First-principles data

CaVF5 (C2/c) by DFT-r2SCAN => maximum local magnetic moment 1.50 μB, saturation magnetization 0.00 T, lowest energy among non-FM spin configurations, referenced to FM -4 meV per magnetic atom
Y4NiGa3 (Pmm2) by DFT-r2SCAN => maximum local magnetic moment 0.11 μB, saturation magnetization 0.02 T, absolute value of the spin polarization at EF 1 %, lowest energy among non-FM spin configurations, referenced to FM 6 meV per magnetic atom